Computed values

Formula; Space group; Method; Remark; Maximum zone-center phonon frequency (no LO-TO splitting) [1/cm]
tetragonal KAuCl4; I4/mcm; DFT (LDA); without LO-TO splitting; 352
tetragonal Ga4AlN5; I-4; DFT-PBEsol; without LO-TO splitting; 698
Mn2ZnAl; P4/mmm; PET-OMat-S (machine-learned potential); without LO-TO splitting; 312
rhombohedral AgBiPI; R3m; MACE-MPA-0 (machine-learned potential); without LO-TO splitting; 213